rVV10 gives an arsenic-for-sulfur substitution (As_S) (site 4 of 6) in trigonal ZrSn3S6Se2 (P3m1) (on 1 of 18 sublattice sites) a substitution energy E_sub of 1.88 eV.
rVV10 predicts that Nb substituting for Si in CuSiO3 (Pmma) (1 in 8) (remark: not the ground state) has a total magnetization of the cell of 7 μ_B and a maximum local spin moment of 0.622 μ_B.
rev-vdW-DF2 gives the (110) surface of TaNb2Al (P4/mmm) (9.5 Å film) an electron work function of 5.06 eV.
vdW-DF2 gives a neutral Ta vacancy in Hf3TaRu2 (P4/mmm) (24-atom cell, from the pure elements) (remark: doubtful: it includes the strain energy of another functional's geometry) a defect formation energy of 0.90 eV.
r2SCAN+D3(BJ) predicts that a freestanding sheet of monoclinic ZrTeS4 (P2/m) (1L) has an ionization potential (IP) of 6.20 eV.
HISS+SOC gives the (100) surface of Cs2CdGeTe4 (I-42m) (4.5 Å film) an ionization potential (IP) of 5.56 eV.
DD-RSH-CAM predicts that a gallium-for-lead substitution (Ga_Pb) (site 1 of 2) in monoclinic MgPb4Se5 (C2/m) (on 1 of 12 sublattice sites) (remark: doubtful: a missing or small moment may come from starting with too little spin, or none) has a computed largest gap near EF of 0.331 eV, a computed energy gap between occupied and unoccupied states of 0.000 eV, a total magnetization of the cell of 0.000 μ_B and a maximum local spin moment of 0.000 μ_B.
DFT-LDA gives a (11-20)-oriented rhombohedral In5NP4 surface (R3m) (slab thickness = 8.1 Å) an ionization potential (IP) of 5.47 eV.
B3LYP gives the neutral sodium vacancy (V_Na) in monoclinic K3NaZn2Sn2 (Pm) (32 atoms per supercell) (remark: doubtful: the k-mesh, or the interpolation on it, may be too coarse) a computed largest gap near EF of 0.447 eV, a computed energy gap between occupied and unoccupied states of 0.447 eV and a total magnetization of the cell of 1 μ_B.
HSEsol predicts that Ti4SbN2S (P-6m2) has a computed band-gap energy of 0.00 eV.
HSE predicts that Al substituting for Co in Mg2RuCoSb2 (C2/c) (1 in 4) has an electronic DOS in a window of about ±0.4 eV centered on the Fermi energy of 0.223 states/eV per atom, a spin polarisation near the Fermi level of 29.49 %, a total magnetization of the cell of 4.024 μ_B and a maximum local spin moment of 1.723 μ_B.
HSE06+D3(BJ) gives a vanadium-for-niobium substitution (site 2 of 2) in trigonal Nb2W2S5Te3 (P3m1) (on 1 of 6 sublattice sites) (remark: doubtful) a total magnetization of the cell of 0.005 μ_B.